| Crystal | Space group | Functional | Phonon-limited resistivity at 300 K [μΩ cm] |
|---|---|---|---|
| PdLi2Sb | F-43m, no. 216 | DFT (r2SCAN) | 14.2 |
| L12 Rh3Nb | - | DFT (PBEsol) | 8.1 |
| Al5W | R-3c, no. 167 | DFT (r2SCAN) | 18.6 |
| Ti2Si | I4/mcm, no. 140 | DFT (r2SCAN) | 26.4 |